| Compound | Case | Theory | Remark | Reaction energy before product desorption, relative to the separated reactants [eV] |
|---|---|---|---|---|
| a-HfO2 (6.7 OH/nm²) | reaction HfCl4 → HfCl3* + Cl* at a full inhibitor layer of benzoic acid (bound by PhCOOH + OH* → C7H5O2* + H2O; 5.0 per nm²), 1.19 nm² of surface per supercell | rev-vdW-DF2//r2SCAN+rVV10 | not checked against measurements; one patch of a glass that a learned potential made | 2.39 |